Relaxed structures from a DFT study of the reaction CH3CH(CH3)OH* → CH3CH(CH3)O* + H* on Ir(111) precovered with 3.1 acac per nm²

They can include metastable forms and reference structures, such as a clean host or a free molecule. Learned potentials proposed many of the starting structures, and made any amorphous part.

A slab (C25H35Ir150O10), relaxed in rev-vdW-DF2 with the first 100 atoms held:
220
Lattice="13.643 0 0 -6.8215 11.8152 0 0 0 30" pbc="T T F"
Ir 1.364 0.788 6
Ir 4.093 0.788 6
Ir 6.821 0.788 6
Ir 9.55 0.788 6
Ir 12.279 0.788 6
Ir 0 3.151 6
Ir 2.729 3.151 6
Ir 5.457 3.151 6
Ir 8.186 3.151 6
Ir 10.914 3.151 6
Ir -1.364 5.514 6
Ir 1.364 5.514 6
Ir 4.093 5.514 6
Ir 6.822 5.514 6
Ir 9.55 5.514 6
Ir -2.729 7.877 6
Ir 0 7.877 6
Ir 2.729 7.877 6
Ir 5.457 7.877 6
Ir 8.186 7.877 6
Ir -4.093 10.24 6
Ir -1.364 10.24 6
Ir 1.364 10.24 6
Ir 4.093 10.24 6
Ir 6.822 10.24 6
Ir 0 0 8.228
Ir 2.729 0 8.228
Ir 5.457 0 8.228
Ir 8.186 0 8.228
Ir 10.914 0 8.228
Ir -1.364 2.363 8.228
Ir 1.364 2.363 8.228
Ir 4.093 2.363 8.228
Ir 6.822 2.363 8.228
Ir 9.55 2.363 8.228
Ir -2.729 4.726 8.228
Ir 0 4.726 8.228
Ir 2.729 4.726 8.228
Ir 5.457 4.726 8.228
Ir 8.186 4.726 8.228
Ir -4.093 7.089 8.228
Ir -1.364 7.089 8.228
Ir 1.364 7.089 8.228
Ir 4.093 7.089 8.228
Ir 6.821 7.089 8.228
Ir -5.457 9.452 8.228
Ir -2.729 9.452 8.228
Ir 0 9.452 8.228
Ir 2.729 9.452 8.228
Ir 5.457 9.452 8.228
Ir 0 1.575 10.456
Ir 2.729 1.575 10.456
Ir 5.457 1.575 10.456
Ir 8.186 1.575 10.456
Ir 10.914 1.575 10.456
Ir -1.364 3.938 10.456
Ir 1.364 3.938 10.456
Ir 4.093 3.938 10.456
Ir 6.822 3.938 10.456
Ir 9.55 3.938 10.456
Ir -2.729 6.301 10.456
Ir 0 6.301 10.456
Ir 2.729 6.301 10.456
Ir 5.457 6.301 10.456
Ir 8.186 6.301 10.456
Ir -4.093 8.665 10.456
Ir -1.364 8.665 10.456
Ir 1.364 8.665 10.456
Ir 4.093 8.665 10.456
Ir 6.821 8.665 10.456
Ir -5.457 11.027 10.456
Ir -2.729 11.027 10.456
Ir 0 11.027 10.456
Ir 2.729 11.027 10.456
Ir 5.457 11.027 10.456
Ir 1.364 0.788 12.684
Ir 4.093 0.788 12.684
Ir 6.821 0.788 12.684
Ir 9.55 0.788 12.684
Ir 12.279 0.788 12.684
Ir 0 3.151 12.684
Ir 2.729 3.151 12.684
Ir 5.457 3.151 12.684
Ir 8.186 3.151 12.684
Ir 10.914 3.151 12.684
Ir -1.364 5.514 12.684
Ir 1.364 5.514 12.684
Ir 4.093 5.514 12.684
Ir 6.822 5.514 12.684
Ir 9.55 5.514 12.684
Ir -2.729 7.877 12.684
Ir 0 7.877 12.684
Ir 2.729 7.877 12.684
Ir 5.457 7.877 12.684
Ir 8.186 7.877 12.684
Ir -4.093 10.24 12.684
Ir -1.364 10.24 12.684
Ir 1.364 10.24 12.684
Ir 4.093 10.24 12.684
Ir 6.822 10.24 12.684
Ir 8.19 0.012 14.896
Ir 12.27 2.341 14.899
Ir 1.38 2.353 14.887
Ir 4.104 2.356 14.899
Ir 6.814 2.366 14.945
Ir 9.546 2.365 14.914
Ir 0.005 4.735 14.871
Ir 2.748 4.737 14.916
Ir 5.444 4.728 14.94
Ir 8.159 4.727 14.896
Ir 10.894 4.713 14.888
Ir -1.349 7.093 14.91
Ir 1.369 7.095 14.884
Ir 4.097 7.087 14.922
Ir 6.819 7.081 14.942
Ir 9.529 7.082 14.877
Ir -2.712 9.447 14.949
Ir 5.462 9.447 14.926
Ir 8.185 9.448 14.913
Ir 0.007 9.473 14.929
Ir 2.734 9.466 14.901
Ir -4.078 11.805 14.93
Ir -1.351 11.814 14.938
Ir 4.088 11.81 14.946
Ir 6.824 11.793 14.923
Ir -1.359 3.915 17.029
Ir 1.327 3.91 17.029
Ir -2.738 6.307 17.032
Ir 0.021 1.597 17.057
Ir 5.454 1.56 17.135
Ir 8.208 1.601 17.099
Ir 10.955 1.571 17.119
Ir 4.057 3.968 17.102
Ir 6.793 3.954 17.124
Ir 9.581 3.958 17.055
Ir -0.045 6.214 17.063
Ir 5.428 6.345 17.141
Ir -4.089 8.608 17.063
Ir -1.361 8.637 17.126
Ir 1.376 8.647 17.089
Ir 4.067 8.671 17.055
Ir -2.742 10.996 17.123
Ir 0.019 11.018 17.116
Ir 5.449 11.023 17.137
Ir -5.456 11.066 17.106
Ir 2.733 1.622 17.186
Ir 2.668 6.32 17.2
Ir 8.232 6.277 17.242
Ir 6.847 8.677 17.174
Ir 2.699 11.021 17.229
O 9.419 4.307 19.023
O 0.443 5.913 19.015
C 3.487 2.213 19.124
O 3.755 3.571 19.059
C 8.396 5.231 19.148
C 1.629 6.614 19.133
C 1.323 8.127 19.108
O 0.5 11.024 19.106
C 8.519 1.267 19.159
C 4.889 1.508 19.183
O 10.844 1.822 19.202
C 7.048 4.416 19.178
O -1.078 8.534 19.221
O -5.285 10.879 19.196
O -2.531 11.01 19.218
C 1.795 11.515 19.168
O 5.434 6.179 19.266
C 6.946 8.94 19.287
O 5.382 10.788 19.296
H 2.143 8.627 19.63
H 7.618 1.535 19.733
C -5.525 9.757 19.721
C 4.787 0.19 19.806
C 9.716 1.869 19.764
H 5.553 2.155 19.78
H 7.233 3.498 19.759
C 6.004 5.205 19.828
H 6.955 7.973 19.793
C 0.029 8.414 19.795
C 5.817 9.745 19.836
H 1.582 2.514 20.075
H 2.728 5.07 20.154
H 9.633 6.653 20.183
H 2.249 0.878 20.323
C 2.506 1.943 20.253
C 2.452 6.122 20.302
C 8.722 6.07 20.373
H 3.372 6.714 20.393
H 2.642 9.94 20.435
C 2.51 11.023 20.415
H 3.505 11.474 20.481
H -3.726 9.002 20.561
H 7.907 6.744 20.658
C -4.691 9.401 20.919
H 4.599 8.459 21.008
C 5.171 0.024 21.247
H 2.94 2.283 21.215
C 9.702 2.389 21.174
H 8.917 5.395 21.227
H 1.869 6.207 21.238
C 5.275 9.317 21.173
H 6.26 0.162 21.335
H 10.507 3.123 21.304
H 4.943 4.097 21.28
C 5.655 4.938 21.264
C -0.004 8.418 21.296
H 1.916 11.309 21.306
H 8.732 2.842 21.417
H -4.471 10.319 21.483
H 0.134 7.381 21.644
H 8.479 8.657 21.569
H -1.916 10.839 21.61
H 5.168 5.808 21.723
H -0.971 8.785 21.659
H 0.816 9.022 21.708
H 4.72 10.121 21.666
H 6.544 4.646 21.841
H 6.086 8.961 21.825
H 4.682 0.794 21.864
H 9.866 1.551 21.873
